Calculated properties

Co4Pt4Ga (space group No. 139) was studied in r2SCAN meta-GGA, where its shear modulus equals 64 GPa and its Young's modulus equals 174 GPa.

Within r2SCAN meta-GGA, rutile TaO2 (space group No. 136) is found to have a shear modulus of 115 GPa and a Young's modulus of 302 GPa.

Within r2SCAN+rVV10, CsCe(CO3)2 (space group No. 15) is found to have a shear modulus of 22 GPa and a Young's modulus of 58 GPa.

pyrite-type OsTe2 was studied in r2SCAN meta-GGA, where its shear modulus equals 98.2 GPa and its Young's modulus equals 239 GPa.

Co8Si (space group No. 139) was studied in r2SCAN meta-GGA, where its shear modulus equals 88 GPa and its Young's modulus equals 230 GPa.

Mn2ZrO4 (space group P4122) was studied in r2SCAN+U, where its shear modulus equals 51 GPa and its Young's modulus equals 137 GPa.

Within r2SCAN+U, AlWO4 (space group No. 2) is found to have a shear modulus of 144 GPa and a Young's modulus of 362 GPa.

Within r2SCAN+rVV10, NbVS4 (space group No. 51) is found to have a shear modulus of 31 GPa and a Young's modulus of 76 GPa.